Calculated properties

1. wurtzite GaN [P6_3mc, No. 186], substitutional boron on the gallium site complexed with substitutional zinc on the gallium site, charge -1: DFT-r2SCAN (remark: such values missed their lab check, which had only other elements) initial-state chemical shift of the gallium 2p binding energy for one atom 2.6 Å from the centre of the defect, referenced to the perfect lattice -0.36 eV, Ga 2p BE(defective) − BE(pristine), initial state only, 2-atom mean for the lower-valued of 2 kinds of site at 2.7 Å from the defect centre -0.41 eV, initial-state chemical shift of the gallium 2p binding energy, referenced to the perfect lattice, for the atom with the higher value of 2 distinct kinds lying 2.7 Å from the centre of the defect -0.36 eV, initial-state Ga 2p core-level binding-energy shift relative to the perfect crystal, averaged over 2 atoms 3.6 Å from the defect center -0.48 eV, initial-state Ga 2p core-level binding-energy shift relative to the perfect crystal, averaged over 3 atoms 4.1 Å from the defect center -0.20 eV, initial-state chemical shift of the gallium 2p binding energy for one atom 4.2 Å from the centre of the defect, referenced to the perfect lattice -0.49 eV
2. β-Ga2O3, substitutional lithium on the gallium site complexed with substitutional sulfur on the oxygen site, charge -2, on the O site with 3 Ga at 1.84 to 1.94 Å and the Ga site with 4 O at 1.84 to 1.87 Å: DFT-r2SCAN (remark: such values missed their lab check, which had only other elements) initial-state Ga 2p core-level binding-energy shift relative to the perfect crystal, averaged over 2 atoms 2.9 Å from the defect center -0.51 eV, initial-state Ga 2p core-level binding-energy shift relative to the perfect crystal, averaged over 2 atoms 3.0 Å from the defect center -0.94 eV, initial-state Ga 2p core-level binding-energy shift relative to the perfect crystal, averaged over 2 atoms 3.7 Å from the defect center -0.56 eV, initial-state Ga 2p core-level binding-energy shift relative to the perfect crystal, averaged over 2 atoms 3.8 Å from the defect center -0.81 eV
3. zinc-blende GaAs [F-43m], As on Ga's site next to B on Ga's site, charge +2: DFT-r2SCAN (remark: such values missed their lab check, which had only other elements; one k-point can split like atoms by about 0.3 eV) initial-state Ga 2p core-level binding-energy shift relative to the perfect crystal, averaged over 2 atoms 3.4 Å from the defect center 0.57 eV, initial-state Ga 2p core-level binding-energy shift relative to the perfect crystal, averaged over 2 atoms 4.4 Å from the defect center 0.42 eV, initial-state Ga 2p core-level binding-energy shift relative to the perfect crystal, averaged over 2 atoms 5.2 Å from the defect center 0.35 eV, initial-state chemical shift of the gallium 2p binding energy for one atom 5.9 Å from the centre of the defect, referenced to the perfect lattice 0.40 eV